First-principles data

[G0W0@r2SCAN] IrPSe (space group P213, cubic), start: r²SCAN: least direct gap by G0W0 from r2SCAN = 2.72 eV, excess of the least direct gap over the band gap by G0W0 from r2SCAN = 0.64 eV
[r2SCAN] Mn3Mo2F12 (space group R-3): density = 4.22 g/cm³, energy above competing phases = 58 meV/atom, cohesive energy = 4.55 eV/atom
[r2SCAN+rVV10] HgO2 (space group C2/m, monoclinic): energy of formation = 0.00 eV per atom
[r2SCAN] TlCu3Ga4O12 (space group C2/m, monoclinic): net moment = 0.00 μB per atom
[HSE06] SrHfSiO5 (space group C2/c): calculated band gap = 6.47 eV
[rev-vdW-DF2] TlSc2AsSe2 (space group P-3m1): energy of formation = -1.33 eV per atom
[r2SCAN+U] MgCrF4 (space group Cc, monoclinic): density = 3.59 g/cm³
[r2SCAN] NaAu3Se2 (space group P-3m1): density = 7.96 g/cm³, energy above competing phases = 79 meV/atom, cohesive energy = 3.06 eV/atom
[HSE06] Tl2Cu2SnSe4 (space group C222): volume = 26.8 Å³ per atom
[HSE06] NaLaS2 (space group Cmmm, orthorhombic): calculated least direct gap = 2.66 eV, density = 3.71 g/cm³, energy above competing phases = 27 meV/atom
[r2SCAN] Mg3Fe9Cr4O24 (space group P1, triclinic): volume = 9.9 Å³ per atom
[r2SCAN] C14 TiFe2: calculated band gap = 0.00 eV
[HSE06] LiHB2O4 (space group P21): calculated least direct gap = 9.03 eV
[r2SCAN+rVV10] Eu3SnI8 (space group Pm): volume = 37.0 Å³ per atom
[r2SCAN] CaCo2Ni3 (space group P6/mmm, hexagonal): largest atomic moment = 1.98 μB, magnetisation = 0.78 T, size of the spin polarisation at Fermi level = 84 %, lead of parallel spins over the best other order = 10 meV per magnetic atom
[r2SCAN] ZrPtH (space group Cmcm, orthorhombic): energy of formation = -0.80 eV per atom